Simulation summary

CdK$_6$Te$_4$ (P6$_3$mc)
functional: r2SCAN+rVV10 and r2SCAN
hole polaron effective mass: 2.2 mₑ

CaGeLi$_2$O$_4$ (I$\bar{4}$2m)
functional: r²SCAN
hole polaron effective mass: 11 mₑ

gamma-InSe (R3m)
functional: r2SCAN+rVV10 and r2SCAN
hole polaron effective mass: 0.30 mₑ

Cu6SnWS8 (F-43m)
functional: r²SCAN
hole polaron effective mass: 1.2 mₑ

In4P6N12S (Cm)
functional: r²SCAN
hole polaron effective mass: 3.0 mₑ

Cd$_3$S$_2$Te (Fdd2)
functional: r2SCAN+rVV10 and r2SCAN
hole polaron effective mass: 0.80 mₑ

K$_5$Te$_3$ (I4/m)
functional: r2SCAN+rVV10 and r2SCAN
hole polaron effective mass: 8.6 mₑ

O1-NiO$_2$ (P$\bar{3}$m1)
functional: r2SCAN+U+rVV10 and r2SCAN+U
hole polaron effective mass: 3.1 mₑ

CdBeTe2 (I-42d)
functional: r2SCAN+rVV10 and r2SCAN
hole polaron effective mass: 0.53 mₑ

Na2ZrSe3 (C2/m)
functional: r²SCAN
hole polaron effective mass: 1.0 mₑ

La$_5$O$_{12}$Y$_3$ (I2$_1$2$_1$2$_1$)
functional: r²SCAN
hole polaron effective mass: 6.2 mₑ

BCa$_2$HN$_2$ (Pnma)
functional: r²SCAN
hole polaron effective mass: 2.6 mₑ

HgS$_2$Zn (Pmc2$_1$)
functional: r²SCAN
hole polaron effective mass: 0.72 mₑ

Co$_2$S$_4$Zn (Fd$\bar{3}$m)
functional: r²SCAN
hole polaron effective mass: 3.8 mₑ

SSeSi (Ima2)
functional: r2SCAN+rVV10 and r2SCAN
hole polaron effective mass: 2.2 mₑ

Ga$_2$Te$_5$ (Cmc2$_1$)
functional: r2SCAN+rVV10 and r2SCAN
hole polaron effective mass: 0.69 mₑ